When the Zr-Mn-Bi compound Zr10MnBi5 [I422] is calculated with r²SCAN, the Bi 6p orbital occupancy per atom is 3.6 and the occupied Bi 6p band centre relative to EF is -3.64 eV.

When ordered SnI1.5Cl0.5 [C2/m] is calculated with r²SCAN+rVV10, the Sn 5s orbital occupancy per atom is 2.0, the VBM-referenced center of mass of the occupied Sn 5s partial DOS is -5.15 eV, the Sn 5p orbital occupancy per atom is 1.6, the I 5p orbital occupancy per atom is 5.2, the VBM-referenced center of mass of the occupied I 5p partial DOS is -1.81 eV and the Cl 3p orbital occupancy per atom is 5.5.

When ordered Nb3In0.25Al0.75 [Pmmm] is calculated with r²SCAN, the Al 3p orbital occupancy per atom is 2.2 and the occupied Al 3p band centre relative to EF is -2.50 eV.

When Tutton salt Cs2Zn(SO4)2·6H2O is calculated with r²SCAN, the Cs 5p orbital occupancy per atom is 6.0, the VBM-referenced center of mass of the occupied Cs 5p partial DOS is -5.73 eV, the Zn 3d orbital occupancy per atom is 10, the VBM-referenced center of mass of the occupied Zn 3d partial DOS is -3.44 eV, the H 1s orbital occupancy per atom is 0.4 and the VBM-referenced center of mass of the occupied H 1s partial DOS is -6.98 eV.

When C18H20Br2N4O6 [P-1] is calculated with r²SCAN+rVV10, the C 2p orbital occupancy per atom is 2.6, the VBM-referenced center of mass of the occupied C 2p partial DOS is -5.11 eV, the H 1s orbital occupancy per atom is 0.6, the VBM-referenced center of mass of the occupied H 1s partial DOS is -5.59 eV, the O 2p orbital occupancy per atom is 4.6 and the VBM-referenced center of mass of the occupied O 2p partial DOS is -3.56 eV.

When Th2N2Te [I4/mmm] is calculated with r²SCAN, the Te 5s orbital occupancy per atom is 1.7, the VBM-referenced center of mass of the occupied Te 5s partial DOS is -10.23 eV, the Te 5p orbital occupancy per atom is 4.6 and the VBM-referenced center of mass of the occupied Te 5p partial DOS is -1.78 eV.

When CsVS2 (cesium vanadium sulfide) [C2/c] is calculated with r²SCAN+rVV10, the Cs 5p orbital occupancy per atom is 6.0, the VBM-referenced center of mass of the occupied Cs 5p partial DOS is -9.08 eV, the V 3d orbital occupancy per atom is 3.9, the VBM-referenced center of mass of the occupied V 3d partial DOS is -2.16 eV, the S 3p orbital occupancy per atom is 4.8 and the VBM-referenced center of mass of the occupied S 3p partial DOS is -3.53 eV.

We ran r²SCAN on Ba3PuRe2N8 (barium plutonium rhenium nitride) [P-3m1] and found that its Ba 5p orbital occupancy per atom is 5.9, its VBM-referenced center of mass of the occupied Ba 5p partial DOS is -12.23 eV, its Pu 6d orbital occupancy per atom is 1.7, its VBM-referenced center of mass of the occupied Pu 6d partial DOS is -3.43 eV, its Pu 5f orbital occupancy per atom is 4.9 and its VBM-referenced center of mass of the occupied Pu 5f partial DOS is -1.22 eV.

We ran r²SCAN+rVV10 on BaGa2Te4 (barium gallium telluride) [Cccm] and found that its Ba 5p orbital occupancy per atom is 6.0, its VBM-referenced center of mass of the occupied Ba 5p partial DOS is -12.94 eV, its Ga 4s orbital occupancy per atom is 1.1, its VBM-referenced center of mass of the occupied Ga 4s partial DOS is -6.44 eV, its Ga 4p orbital occupancy per atom is 1.9 and its Te 5s orbital occupancy per atom is 1.7.

When Na3Al2(PO4)2F3 [Cmc2_1] is calculated with r²SCAN, the Al 3p orbital occupancy per atom is 0.7, the VBM-referenced center of mass of the occupied Al 3p partial DOS is -5.55 eV, the P 3p orbital occupancy per atom is 1.1, the VBM-referenced center of mass of the occupied P 3p partial DOS is -5.41 eV, the O 2p orbital occupancy per atom is 5.1 and the VBM-referenced center of mass of the occupied O 2p partial DOS is -3.05 eV.

We ran r²SCAN+rVV10 on Ga2Te2IBr [Cm] and found that its Ga 4s orbital occupancy per atom is 1.1, its VBM-referenced center of mass of the occupied Ga 4s partial DOS is -6.69 eV, its Ga 4p orbital occupancy per atom is 1.8, its Te 5s orbital occupancy per atom is 1.7, its VBM-referenced center of mass of the occupied Te 5s partial DOS is -10.46 eV and its Te 5p orbital occupancy per atom is 4.1.

We ran r²SCAN on In5S5Cl [P21/m] and found that its In 5s orbital occupancy per atom is 1.2, its VBM-referenced center of mass of the occupied In 5s partial DOS is -4.59 eV, its In 5p orbital occupancy per atom is 1.4, its S 3p orbital occupancy per atom is 4.6, its VBM-referenced center of mass of the occupied S 3p partial DOS is -2.68 eV and its Cl 3p orbital occupancy per atom is 5.4.